Computed values

compound, space group, case, method, surface energy [J/m2]
Ti2Mn3Si, P63/mmc, (11-20) surface, r²SCAN, 2.1
RuSr2N2, #139, (001) surface plane, r2SCAN+rVV10, 0.8
Pd15AgSn4, P4/mmm, (112) surface, r²SCAN, 1.4
AlNi2Lu2, #71, "(013) surface plane, non-spin-polarized", LDA, 1.7
CrMo7, #166, (10-10) surface plane, r²SCAN, 3.1
orthorhombic Nb2Ni4O9, #60, (110) surface plane, r²SCAN, 1.2
Cu3IrMg2, #166, (01-12) surface plane, r²SCAN, 1.6
ZnBa2P2, #72, (010) surface plane, r2SCAN+rVV10, 0.5
GaScCa2O5, #46, (010) surface plane, r²SCAN, 1.2
cubic perovskite NbSrO3, -, (110) surface plane, r2SCAN+rVV10, 1.7
C3H3O3N7, #2, (01-2) surface plane, r2SCAN+rVV10, 0.2
NbPdGe, Pnma, (112) surface, r²SCAN, 1.7
hexagonal BeLiSb, -, (0001) surface plane, r2SCAN+rVV10, 0.7
RhIn7Cu8Se8S8, #5, (110) surface plane, r²SCAN, 0.5
Zn2Au8Sb, #12, (001) surface plane, r²SCAN, 0.7
olivine-type ScLiSiO4, -, (101) surface plane, r2SCAN+rVV10, 1.3
Pt5AgSi, P4/mmm, (001) surface, PBEsol, 1.7
Pb2La5Sb, #55, (100) surface plane, r2SCAN+rVV10, 1.0
MgHgZn2Se4, I-42m, (110) surface, r²SCAN, 0.4
Cs3(SeH)Se, P21/c, (011) surface, r2SCAN+rVV10, 0.2
Zr5HfC5, #12, (201) surface plane, r²SCAN, 2.1
NiAs-type SnPt, #194, (11-20) surface plane, r²SCAN, 1.2
ZnCs2Br4, #62, (010) surface plane, r2SCAN+rVV10, 0.2
Na2Ca2(CO3)3, Amm2, (010) surface, r2SCAN+rVV10, 0.9
Ni12Co17, #217, (100) surface plane, r²SCAN, 2.3
W3B, #63, (011) surface plane, r²SCAN, 3.3
Ti2Zr, #191, (21-30) surface plane, r²SCAN, 2.0
WSrN3, #1, (001) surface plane, r²SCAN, 0.8
GaCo2Fe8, #12, (101) surface plane, r²SCAN, 2.4
Sn2P2Se6, #7, (10-2) surface plane, r2SCAN+rVV10, 0.3
Cu7Y2, #166, (01-15) surface plane, r²SCAN, 1.4
RhFe9Mn3, #1, (01-2) surface plane, r²SCAN, 2.4